Simulation summary

- Pt7Sn (Fm-3m): HSE06 theoretical band gap 0.00 eV
- ScSbO4 (Cmmm), +1.6% uniaxial strain along [010], other dimensions held: RS-DDH theoretical band gap 3.85 eV
- Ta4CO (C2/m): HSE06 theoretical band gap 0.00 eV
- Pd2InGa (Fm-3m), keeping the Pd2InAl lattice: HSE06 theoretical band gap 0.00 eV
- Rh5Pb (R32): AM05 theoretical band gap 0.00 eV
- Y2ScInN4 (P4/mmm), (001)-plane biaxial strain: +1.5%: HSE06 theoretical band gap 0.58 eV
- W4C3 (Cmmm), on the lattice of V4C3: PBEsol theoretical band gap 0.00 eV
- In2GaAlSb4 (R3m): HSE06 theoretical band gap 0.43 eV
- Cs2CdSe2 (Ibam): LC-ωPBE+SOC theoretical band gap 7.40 eV
- WSCl4 (P-1): HSE06+D3(BJ) theoretical band gap 2.78 eV
- Rb4HCl2Br (P2/m), keeping the Cs4HCl2Br lattice: PBEsol0 theoretical band gap 4.44 eV
- Ba6ZrSe5S3 (Fmm2): CAM-B3LYP theoretical band gap 5.62 eV
- MoSTe (R3m), +2% (0001) biaxial strain, out-of-plane dimension fixed: GW (G0W0@r2SCAN) theoretical band gap 0.74 eV
- MgPO3 (R-3): HSE06 theoretical band gap 3.83 eV
- H2Cl3 (Fdd2): rVV10 theoretical band gap 0.00 eV
- GaAl4P5 (R3m), keeping the GaAl4As5 lattice: PBEsol theoretical band gap 1.54 eV
- antiperovskite Na3TeH: HSE06 theoretical band gap 3.56 eV
- LaYCu4 (F-43m), keeping the LaYRu4 lattice: vdW-DF-cx theoretical band gap 0.00 eV
- CdSe (P4_2/mnm), +2.4% shear deformation between [110] and [001]: LDA theoretical band gap 0.40 eV; vs experimental value: unstrained CdSe (phase not stated): band gap = 1.73 eV (bulk macrocrystals)
- LiBaScSb2 (I-4m2): HSE06 theoretical band gap 0.67 eV
- BaCu2AsP (I4mm): PBEsol theoretical band gap 0.00 eV
- KAuSe2 (P4/mbm), -3% (100) biaxial strain, out-of-plane dimension fixed: WC theoretical band gap 0.79 eV
- ZrPtIn (F-43m): HSE06 theoretical band gap 0.00 eV
- Ta3Nb3As3Sb2P (C2), external pressure of 4 GPa: HSE06 theoretical band gap 0.00 eV
- ZrTa2C3 (Immm): r2SCAN theoretical band gap 0.00 eV
- Pt2Ge (P-62m), keeping the Ni2Ge lattice: HSE06 theoretical band gap 0.00 eV
- CaMg2As2 (P-3m1): M11 theoretical band gap 6.14 eV
- BaRh2GeP (I4mm): PBEsol theoretical band gap 0.00 eV
- Lu3YO (Pm-3m), external pressure of 0.5 GPa: PBEsol+SOC theoretical band gap 0.00 eV
- MgBi2S6 (C2/m): MS0 theoretical band gap 0.88 eV
- LuGe2TaO8 (I-4): LDA theoretical band gap 3.37 eV
- Sr3SSe2 (P-3m1): evGW0@r2SCAN theoretical band gap 3.97 eV